DFT results

Formula; Case; Functional; Remark; Core-level Rh 3d5/2 binding energy (from the Fermi level, calibrated to one measured line) [eV]; Core-level Rh 3d5/2 binding-energy shift (relative to the substrate's own line) [eV]
Rh(111) (clean surface); "surface Rh atom (bonded to 9 Rh, and to Cl and Si of the adsorbate; 0.1 Å above the adsorbate-free surface's top heavy atom) beside the adsorbed product of the step SiCl4 → SiCl3* + Cl*, coverage 1.01 per nm²"; PBEsol ΔSCF on r2SCAN+rVV10 geometries; "its lab check passed, but had no case like this; the product may have lower forms"; 306.93; -0.29